* pyrite-type NiSe2 [Pa-3]: r²SCAN density 6.55 g/cm³, energy above competing phases -36 meV/atom, cohesive energy 3.56 eV/atom; vs experiment: density = 6.72 g/cm³ (pyrite, powder, 298 K, pycnometry)
* NaSc(TeO3)2 [R3]: HSE06+D3 calculated least direct gap 5.03 eV, density 4.55 g/cm³, energy above competing phases 65 meV/atom
* GaAl3N4 [P-43m], temperature: 300: Boltzmann equation in r²SCAN mean lattice thermal conductivity at 300 K by the Boltzmann equation in r2SCAN 123.26 W/(m K), lattice thermal conductivity in r2SCAN at 300 K in the worst direction 123.3 W/(m K), ratio of the best direction's lattice thermal conductivity to the worst's at 300 K by the Boltzmann equation in r2SCAN 1.00, mean width of the phonons, as a share of their frequency, at 300 K by the Boltzmann equation in r2SCAN 0.25 %, share of the lattice thermal conductivity that is tunnelling between modes at 300 K by the Boltzmann equation in r2SCAN 0.75 %
* RbGa5SnP6 (11-20) [P3m1]: r²SCAN work function 4.4 eV
* MgZn2O3 (10-11) [R3m]: r²SCAN (remark: may be polar) surface energy 1.5 J/m2
* ZrS2 [P-3m1]: MPB, on r²SCAN with the gap of HSE06 least pitch of two waveguides at 1550 nm 1158 nm
* KCu4Se3 (101) [P4/mmm]: r²SCAN surface energy 0.3 J/m2
* NiHf3Se6 [P6_3cm]: HSE06 calculated least direct gap 1.44 eV
* TiNbC2 [R-3m], spin-orbit: if heavy: isotropic Eliashberg theory in r²SCAN superconducting temperature by isotropic Eliashberg theory in r2SCAN, with any correction for spin-orbit coupling 5.0 K
* HfZr2Pd [P4/nmm]: r²SCAN, from the Fermi surface mean plasma frequency 3.86 eV
* B9C2N9 [R3m]: r²SCAN volume 6 Å³/atom
* CoBO3 [R-3c], temperature: 300: Boltzmann equation in r²SCAN+U+rVV10 mean lattice thermal conductivity in r2SCAN+U with dispersion forces at 300 K 75.9 W/(m K), lattice thermal conductivity in its worst direction at 300 K by the Boltzmann equation in r2SCAN+U 71.51 W/(m K), ratio of the best direction's lattice thermal conductivity to the worst's at 300 K by the Boltzmann equation in r2SCAN+U 1.09, mean width of the phonons, as a share of their frequency, at 300 K by the Boltzmann equation in r2SCAN+U 0.40 %, share of the lattice thermal conductivity that is tunnelling between modes at 300 K by the Boltzmann equation in r2SCAN+U 0.00 %
* sulvanite-type Cu3TaTe4: QSGW with the vertex band gap by QSGW with the vertex 1.89 eV, least direct gap by QSGW with the vertex 2.40 eV
* Tl4CaO3 [R-3m]: HSE06 with spin-orbit coupling calculated band gap 1.2 eV
* ZnFeO2 [P-4m2], element: Fe: r²SCAN+U, with a core hole range of the Fe 2p3/2 binding energies over the sites in r2SCAN+U 0.00 eV
* ErMn2H6 [F-43m]: r²SCAN formation energy -0.4 eV/atom
* V2SiB2O10 [C2]: r²SCAN+U volume 14 Å³/atom
* LiPd2Si [Fm-3m]: r²SCAN formation energy -0.7 eV/atom
* PaO2Br [Cmcm]: r²SCAN bulk modulus 40 GPa
* Na2LiTaNb2O6 [R3m], temperature: 300: Boltzmann equation in the hybrid HSE06 mean lattice thermal conductivity at 300 K by the Boltzmann equation in HSE06 16.54 W/(m K), lattice thermal conductivity in its worst direction at 300 K by the Boltzmann equation in HSE06 1.85 W/(m K), ratio of the best direction's lattice thermal conductivity to the worst's at 300 K by the Boltzmann equation in HSE06 12.93, mean width of the phonons, as a share of their frequency, at 300 K by the Boltzmann equation in HSE06 1.85 %, share of the lattice thermal conductivity that is tunnelling between modes at 300 K by the Boltzmann equation in HSE06 1.68 %
* Rh2Te [Fm-3m]: PBEsol formation energy -0.2 eV/atom
* NaLiHgGeSe4 [I-4]: r²SCAN+rVV10 density 4.94 g/cm³, energy above competing phases 8 meV/atom, cohesive energy 3.02 eV/atom
* Ho2Al (013) [Pnma]: r²SCAN surface energy 1.2 J/m2
* BaSr3Mn4O12 [R-3m]: r²SCAN net magnetic moment 0.0 μB/atom